compound & symmetry & case & functional & remark & A$_{iso}$(²⁹Si) [MHz] & axial spin-dipolar term b of the ²⁹Si A-tensor (A∥ = a$_{iso}$ + 2b) [MHz] \\
\hline
4H-silicon carbide & - & As-Mg pair ($\mathrm{As_{Si}}$–$\mathrm{Mg_{Si}}$), 4H polytype, charge +1, spin 1, on the hexagonal site of Si and the quasi-cubic site of Si, about Cs symmetry, nucleus: Si with 4 C at 1.85 to 1.88 Å, 1.85 Å from the atom with the most spin, mean of 2 alike & PBEsol on HSE06 geometries & the isotropic part lacks core polarization & 8.27 & -0.36 \\
β-silicon nitride & #176 & Ge-Hf pair ($\mathrm{Ge_{Si}}$–$\mathrm{Hf_{Si}}$), charge -1, spin 1/2, about C1 symmetry, nucleus: Si with 4 N at 1.65 to 1.74 Å, 3.09 Å from the atom with the most spin & hybrid DFT (HSE06) & this charge is never the stable one; the isotropic part lacks core polarization & -56.3 & -2.95 \\
silicon & - & Pt-S pair ($\mathrm{Pt_{Si}}$–$\mathrm{S_{Si}}$), charge 0, spin 1, about C3v symmetry, nucleus: Si with 4 Si at 2.36 Å, 5.94 Å from the atom with the most spin, mean of 6 alike & DD-PBE0 on HSE06 geometries & the ground state is unsure; sensitive to the k-mesh; rough, as it's sensitive to the k-mesh; the isotropic part lacks core polarization & -19.3 & -2.16 \\